## vanadium ruthenium arsenide VRuAs (space group F-43m), (110) surface plane, VRuAs-terminated, with VRuAs beneath, from the bulk band edges
HSE06 hybrid DFT results
E_vac − E_VBM: 4.5 eV

## Cu2CdGeS4 (space group I-42m), (103) surface, ending in S over Ge, from the bulk band edges
HSE06 hybrid DFT results
E_vac − E_VBM: 5.9 eV